Calculated properties

Within rev-vdW-DF2, the loss of one H atom from adsorbed CH3OH to the Mo(110) surface, leaving CH2OH* and H*, at a fluorine precoverage of 7.1 atoms per nm² (supercell area of 1.12 nm²) (remark: this method missed its lab check on clean surfaces' barriers; the barrier may be too high, as the path starts above the reactants' lowest state; the layer rearranges into a higher form than its reference, and a lower one may exist) is found to have an intrinsic activation energy of the surface step, from the adsorbed reactant of 1.01 eV and a change in transition-state energy from the clean surface, with both energies relative to the gas of 0.23 eV. Within rev-vdW-DF2, *CH3C(O)CHC(CH2)O → *CH3CCHC(CH2)O + *O on theta-CuAl2(001) (Al-terminated) (remark: this method missed its lab check) is found to have an intrinsic activation energy of the surface step, from the adsorbed reactant of 0.25 eV. the reaction HCOOH* → HCO* + OH* on Rh(111) precovered with 3.0 CH2CHCH2 per nm² (1.01 nm² cell) was studied in r2SCAN+rVV10//rev-vdW-DF2 (remark: the same calculation in rev-vdW-DF2 missed its lab check on clean surfaces' barriers; the slab's lower magnetic state isn't used), where its intrinsic activation energy of the surface step, from the adsorbed reactant equals 0.15 eV, its reverse Ea relative to isolated adsorbed products equals 0.56 eV and its change in transition-state energy from the clean surface, with both energies relative to the gas equals -0.11 eV. dissociation of adsorbed RuHCl3 into RuCl3* and H* on Al-terminated RuAl(100) was studied in rev-vdW-DF2 (remark: this method missed its lab check), where its intrinsic activation energy of the surface step, from the adsorbed reactant equals 1.28 eV. the reaction Ru(C6H6)(chd)* → Ru(chd)* + C6H6* on Ru(0001) (chd: 1,3-cyclohexadiene) was studied in r2SCAN+rVV10//rev-vdW-DF2 (remark: the same calculation in rev-vdW-DF2 missed its lab check; the path may rise further; only an estimate, as no saddle converged), where its intrinsic activation energy of the surface step, from the adsorbed reactant equals 1.12 eV and its transition-state level on the energy profile, with the gas-phase reactant as zero equals -1.03 eV. CH2* → CH* + H* on Ir(111) was studied in RPBE//rev-vdW-DF2 (remark: the saddle is mainly another motion than the bond's breaking), where its intrinsic activation energy of the surface step, from the adsorbed reactant equals 0.10 eV. Within optB88-vdW//rev-vdW-DF2, the reaction SiH2CH3* → CH3* + SiH2* on Ni-terminated δ-Ni2Si(100) (axes b < a < c) (remark: the same calculation in rev-vdW-DF2 missed its lab check) is found to have an intrinsic activation energy of the surface step, from the adsorbed reactant of 1.07 eV. the TiSi2(111) surface reaction Si2H6* → SiH3SiH2* + H* (C54 structure, Si-terminated slab, 8.8 at./nm² of preadsorbed Br) (supercell area of 1.36 nm²) was studied in RPBE//rev-vdW-DF2 (remark: the surface itself rearranges; the layer has a lower arrangement that the search missed; the search may have missed a lower arrangement of the layer; may include a further rebuilding of the surface; the layer is metastable; the reactant is unbound in this method, so this means little), where its intrinsic activation energy of the surface step, from the adsorbed reactant equals 2.14 eV. Within rev-vdW-DF2, the reaction SiH2N(C(CH3)(NCH3))(CH3)* → SiHN(C(CH3)(NCH3))(CH3)* + H* on Si-terminated MnP-type RhSi(011) (axes b < a < c) (remark: this method missed its lab check) is found to have an intrinsic activation energy of the surface step, from the adsorbed reactant of 0.27 eV. Within RPBE//rev-vdW-DF2, cleavage of hydrogen from surface-bound HCO, with CO and H both staying adsorbed, on tetragonal WSi2(112) terminated by silicon is found to have an intrinsic activation energy of the surface step, from the adsorbed reactant of 0.88 eV. IrCl(CO)3(ads) → IrCl(CO)2(ads) + CO(ads) on IrSi(011) with Si termination, axes b < a < c was studied in optB88-vdW//rev-vdW-DF2 (remark: the same calculation in rev-vdW-DF2 missed its lab check; it probably has a faster way to split), where its intrinsic activation energy of the surface step, from the adsorbed reactant equals 0.06 eV and its transition-state level on the energy profile, with the gas-phase reactant as zero equals -2.82 eV. the reaction C2H6* → 2 CH3* on Mo/N-terminated β-Mo2N(001) was studied in RPBE//rev-vdW-DF2 (remark: the reactant is unbound in this method, so this means little), where its intrinsic activation energy of the surface step, from the adsorbed reactant equals 2.66 eV. the surface reaction cyclo[CH2CH2CHCHCH](ads) → CpH(ads) + H(ads) on NbSi2(10-12) with Si termination was studied in RPBE//rev-vdW-DF2 (remark: the surface itself rearranges; the barrier may be far too high, as the path may not begin at the reactant's lowest pose), where its intrinsic activation energy of the surface step, from the adsorbed reactant equals 1.51 eV. the reaction (Cp)* → cyclo[CCHCHCHCH]* + H* on Co/Si-terminated CoSi(100) was studied in r2SCAN+rVV10//rev-vdW-DF2 (remark: the same calculation in rev-vdW-DF2 missed its lab check; the barrier may be too low, as DFT didn't follow the whole path; the slab's lower magnetic state isn't used), where its intrinsic activation energy of the surface step, from the adsorbed reactant equals 1.03 eV. scission of CH4* into CH3* and H* on γ-TiAl(110) terminated by Al was studied in r2SCAN+rVV10//rev-vdW-DF2 (remark: the same calculation in rev-vdW-DF2 missed its lab check; the slab's lower magnetic state isn't used), where its intrinsic activation energy of the surface step, from the adsorbed reactant equals 1.52 eV and its transition-state level on the energy profile, with the gas-phase reactant as zero equals 1.41 eV. the reaction Al(N(CH3)2)Cl* → Al(N(CH3)2)* + Cl* on Al/Ni-terminated NiAl(110) was studied in optB88-vdW//rev-vdW-DF2 (remark: the same calculation in rev-vdW-DF2 missed its lab check), where its intrinsic activation energy of the surface step, from the adsorbed reactant equals 1.04 eV. dissociation of adsorbed CH2CH into CH2C* and H* on Al-terminated Al3Ta(110) was studied in RPBE//rev-vdW-DF2, where its intrinsic activation energy of the surface step, from the adsorbed reactant equals 1.00 eV. the surface dissociation step Al(CH3)F* + * → Al(CH3)* + F* on Al/Ir-terminated IrAl(110) was studied in r2SCAN+rVV10//rev-vdW-DF2 (remark: the same calculation in rev-vdW-DF2 missed its lab check), where its intrinsic activation energy of the surface step, from the adsorbed reactant equals 1.02 eV. Within RPBE//rev-vdW-DF2, the reaction Ta(NH)Cl4* → TaCl4* + NH* on N-terminated ε-TaN(10-11) (remark: a bond is so stretched that an adsorbate may be little more than its pieces; the barrier may be far too high, as the path may not begin at the reactant's lowest pose) is found to have an intrinsic activation energy of the surface step, from the adsorbed reactant of 1.18 eV. Within optB88-vdW//rev-vdW-DF2, the reaction CHNH2* → CHNH* + H* on Si-terminated PtSi(011) (axes b < a < c) (remark: the same calculation in rev-vdW-DF2 missed its lab check) is found to have an intrinsic activation energy of the surface step, from the adsorbed reactant of 0.85 eV. cleavage of hydrogen from surface-bound COOH, with CO2 and H both staying adsorbed, on tetragonal MoSi2(112) terminated by silicon was studied in r2SCAN+rVV10//rev-vdW-DF2 (remark: the same calculation in rev-vdW-DF2 missed its lab check), where its intrinsic activation energy of the surface step, from the adsorbed reactant equals 0.22 eV. Within RPBE//rev-vdW-DF2, the dissociation step *O2 → 2 *O on the (111) facet of NiSi terminated by both Ni and Si (remark: it probably has a faster way to split) is found to have an intrinsic activation energy of the surface step, from the adsorbed reactant of 0.01 eV and a transition-state level on the energy profile, with the gas-phase reactant as zero of -2.49 eV. Within optB88-vdW//rev-vdW-DF2, scission of surface-bound CHCCHCHCCHO into surface-bound CHCCHCHC and HCO on W(110) (remark: the same calculation in rev-vdW-DF2 missed its lab check) is found to have an intrinsic activation energy of the surface step, from the adsorbed reactant of 0.83 eV. BHCl* → BH* + Cl* on Ni(111) was studied in RPBE//rev-vdW-DF2 (remark: the saddle has no imaginary mode on a rigid slab), where its intrinsic activation energy of the surface step, from the adsorbed reactant equals 0.64 eV.